First-principles data

rhombohedral Ti3Te4 in R-3, no. 148 (-1% isotropic strain within the (0001) plane) was studied in HISS+SOC, where its cell volume per atom equals 28 A^3/atom.
Within r2SCAN, tetragonal MnFe2Pt2Pd in P4/mmm, no. 123 (at the lattice parameters of MnFe2Pt2Ni) is found to have a mean distance to the closest neighbouring atom of 2.624 Å and an average Pd-site bond length (12 nearest neighbors) of 2.661 Å.